Computed values

compound; case; method; remark; result
a free-standing (100) film of 6 cation layers cut from monoclinic (P21/c) HfO2; in-plane lattice relaxed, with areas as cut, bare; r2SCAN+rVV10; not checked against measurements; "cation interlayer distance d_1,2, counted from the surface and averaged over the two sides of the slab 2.194 Å; cation interlayer distance d_2,3, counted from the surface and averaged over the two sides of the slab 2.790 Å; cation interlayer distance d_3,4, counted from the surface and averaged over the two sides of the slab 2.238 Å"
vacuum-separated ZrO₂ (010) slab containing 12 cation layers and constructed from the monoclinic structure (space group P21/c); bare surfaces; r2SCAN+rVV10; not checked against measurements; "cation interlayer distance d_1,2, counted from the surface and averaged over the two sides of the slab 2.411 Å; cation interlayer distance d_2,3, counted from the surface and averaged over the two sides of the slab 2.659 Å; cation interlayer distance d_3,4, counted from the surface and averaged over the two sides of the slab 2.605 Å; cation interlayer distance d_4,5, counted from the surface and averaged over the two sides of the slab 2.622 Å; cation interlayer distance d_5,6, counted from the surface and averaged over the two sides of the slab 2.616 Å; cation interlayer distance d_6,7, counted from the surface and averaged over the two sides of the slab 2.617 Å"
vacuum-separated Hf₀.₅Zr₀.₅O₂ (110) slab containing 4 cation planes and constructed from the tetragonal structure (space group P42/nmc); Miller indices referred to a 3.6 × 3.6 × 5.2 Å cell, alternating Hf and Zr planes, 2 O each replaced by 2 F per surface per 26 Å² cell; r2SCAN+rVV10; "not checked against measurements; the film left that phase as it relaxed, and what it became depends on the search"; "cation interlayer distance d_1,2, counted from the surface and averaged over the two sides of the slab 2.828 Å; cation interlayer distance d_2,3, counted from the surface and averaged over the two sides of the slab 2.332 Å"